Simulation summary

Within optB88-vdW//r2SCAN+rVV10, (cyclopentadienyl)tris(dimethylamido)hafnium adsorbed on a full inhibitor layer of 1,2,4-triazole (bound by triazole + OH* → C2H2N3* + H2O; 4.2 per nm²) on a-HfO2 with an OH site density of 6.7 sites/nm² (surface cell area 1.19 nm²) (remark: not checked against measurements; one patch of a glass that a learned potential made) is found to have an E_ads of the molecule (negative = bound) of -1.18 eV.